Simulation summary

When a H–P defect pair (Hᵢ–P_C) in 4H-silicon carbide (lowest-energy configuration for each charge state) is calculated with DD-r2SCAN (remark: the pair may not be bound; not checked against measurements), the lowest principal value of the elastic dipole (positive if it expands the crystal) (charge +2, Fermi level at the valence band top) is 19.2 eV, the middle principal value of the elastic dipole (positive if it expands the crystal) (charge +2, Fermi level at the valence band top) is 23.9 eV and the highest principal value of the elastic dipole (positive if it expands the crystal) (charge +2, Fermi level at the valence band top) is 24.3 eV. We ran GGA-PBEsol on interstitial Cu in HfO2 [Pca21] (in the lowest form on its migration path) (remark: the supercell may bias an open shell's anisotropy; not checked against measurements) and found that its lowest principal value of the elastic dipole (positive if it expands the crystal) (charge +2, Fermi level at the valence band top) is 9.5 eV, its middle principal value of the elastic dipole (positive if it expands the crystal) (charge +2, Fermi level at the valence band top) is 10.5 eV and its highest principal value of the elastic dipole (positive if it expands the crystal) (charge +2, Fermi level at the valence band top) is 20.9 eV.